First-principles data

* Zn₂Hg₂CdSe₅ (I-4m2), biaxial ε∥ = +2%, (001) plane: r2SCAN+SOC atomic volume 26.7 Å^3/atom
* Zn₂CuZr₃ (P4mm): MACE-MPA-0 (machine-learned potential) atomic volume 18.3 Å^3/atom
* BaLaCuO4 (I4mm), +1% biaxial strain in the (001) plane: DFT-PBEsol (remark: without LO-TO splitting) highest phonon wavenumber at q = 0 (without LO–TO splitting) 539 cm⁻¹
* NaMoAl2F6 (Fm-3m), on the lattice of NaMoTl2F6: SevenNet-0 (machine-learned potential) lowest zone-center optical phonon frequency (negative if imaginary) -192.3 cm⁻¹